Simulation summary

tetragonal O4 Pb1 Si1 (I4_1/amd, no. 141) was studied in r2SCAN+rVV10, where its calculated E_g^dir equals 0.98 eV. monoclinic Br6 K3 Sc1 (P2_1/c, no. 14) was studied in DFT-HSE06, where its calculated E_g^dir equals 4.86 eV, its ρ_calc equals 3.02 g/cc and its decomposition energy ΔE_d (compound minus competing phases) equals -18 meV per atom. Within DFT-r2SCAN, monoclinic Ba1 F6 Mg2 (C2/m, no. 12) is found to have a calculated E_g^dir of 7.59 eV. Experimentally, Si2ON2 (Cmc21) has a density of 2.81 g/cm³ (orthorhombic, theoretical (full) density). Within DFT-HSE06, sinoite (disilicon dinitride oxide) is found to have a calculated E_g^dir of 6.58 eV, a ρ_calc of 2.80 g/cc and a decomposition energy ΔE_d (compound minus competing phases) of -28 meV per atom. rhombohedral BiAlO3 (R3c) was studied in DFT-HSE06, where its calculated E_g^dir equals 4.09 eV. Within DFT-HSE06, LiZnVO4 (Pna21) is found to have a calculated E_g^dir of 4.98 eV. Within DFT-HSE06, Ra2Ca2Bi2O (I4/mmm) is found to have a calculated E_g^dir of 0.93 eV. Within HSE06+D3, orthorhombic Cu2 Ge1 S4 Tl2 (Pccm, no. 49) is found to have a calculated E_g^dir of 1.29 eV, a ρ_calc of 6.67 g/cc and a decomposition energy ΔE_d (compound minus competing phases) of 32 meV per atom.